Calculated properties

Calculations on the gas-phase oxidative addition RhCl(PF3)2 + Si2H6 → Rh(SiH3)2Cl(PF3)2 with PBE0-D3(BJ)//ωB97X-D3(BJ) (remark: the same calculation in ωB97M-V missed its lab check on transition metals' reaction enthalpies; the bond is only partly broken in the product) yield a reaction enthalpy at 298 K of -131.2 kJ/mol.